crystal  symmetry  functional  remark  result
orthorhombic PtOF2  No. 29  r²SCAN + spin-orbit coupling  The undoped crystal's own electrons and holes change the coefficient by 10 μV/K or more up to 10¹⁸ per cm³ at 600 K and up to 10²⁰ at 900 K, and the second set's often at heavier doping and lower temperature too. Those values, of which some even have their sign reversed, hang on the gap, and on giving electrons and holes the same relaxation time. r2SCAN usually makes a gap too narrow. HSE06 gives these bands a gap of 2.24 eV; The holes are so heavy that they may hop rather than move in bands, which the calculation assumes  Seebeck coefficient at zero doping and 600 K with 1/τ(E) ∝ DOS(E) -679 μV K⁻¹; Seebeck coefficient at zero doping and 900 K with 1/τ(E) ∝ DOS(E) -475 μV K⁻¹
stannite-type SnZnAg2S4  -  HSE06 + spin-orbit coupling  -  Seebeck coefficient at zero doping and 900 K with 1/τ(E) ∝ DOS(E) -735 μV K⁻¹
triclinic In2SiS3  No. 2  r²SCAN + spin-orbit coupling  -  Seebeck coefficient at zero doping and 900 K with 1/τ(E) ∝ DOS(E) -164 μV K⁻¹
tetragonal Ir4LaB4  No. 86  HSE06 + spin-orbit coupling  -  Seebeck coefficient at zero doping and 300 K with 1/τ(E) ∝ DOS(E) 1 μV K⁻¹; Seebeck coefficient at zero doping and 600 K with 1/τ(E) ∝ DOS(E) 9 μV K⁻¹; Seebeck coefficient at zero doping and 900 K with 1/τ(E) ∝ DOS(E) 9 μV K⁻¹